- Ru [P63/mmc], Mo solute atom at the (0001) surface, unreconstructed vicinal (01-19) surface, close-packed B steps (triangular microfacet) alternating with A steps, mean terrace width 10.5 Å, Mo substituting for a surface Ru atom at the terrace center, one Mo per 8.1 Å of step length: DFT (PBEsol) (remark: converged only to about 0.04 eV) change in work function (Φ − Φ_clean) -0.01 eV
- Pt [Fm-3m], Ag solute atom at the (111) surface, fcc-site adsorption of atomic Ag on the terrace, line density 1 per 8.3 Å of step, non-reconstructed (332) vicinal face with close-packed B steps (triangular risers), 12.8 Å terrace width: DFT (PBEsol) (remark: converged only to about 0.04 eV) change in work function (Φ − Φ_clean) -0.62 eV
- Cu [Fm-3m], Si solute atom at the (111) surface, unreconstructed (557) slab with close-packed, square-faceted steps and 12.4 Å terraces, Si embedded in the outermost layer on central terrace Cu sites at 7.6 Å intervals parallel to the step: DFT (PBEsol) (remark: converged only to about 0.04 eV) change in work function (Φ − Φ_clean) 0.03 eV
- Mo [Im-3m], Mn solute atom at the (110) surface, unreconstructed vicinal (5 4 -1) surface, steps along [1-11], terrace width 11.5 Å, one Mn per 8.1 Å of step length, Mn substituting for a step-edge Mo atom: DFT (PBEsol) (remark: converged only to about 0.04 eV) change in work function (Φ − Φ_clean) -0.01 eV
- Ag [Fm-3m], adsorbed S* on the (111) facet, S* on the hcp site in the middle of the terrace (CN = 3 to terrace Ag), one adsorbate per 8.6 Å step length, non-reconstructed (332) vicinal slab, 13.2 Å terraces, close-packed B-step with a triangular microfacet: DFT (PBEsol) (remark: converged only to about 0.04 eV) change in work function (Φ − Φ_clean) 0.26 eV
- Rh [Fm-3m], adsorbed O* on the (111) facet, O* on the hcp site in the middle of the terrace (CN = 3 to terrace Rh), one adsorbate per 8.0 Å step length, non-reconstructed (332) vicinal slab, 12.3 Å terraces, close-packed B-step with a triangular microfacet: DFT (PBEsol) (remark: converged only to about 0.04 eV) change in work function (Φ − Φ_clean) 0.13 eV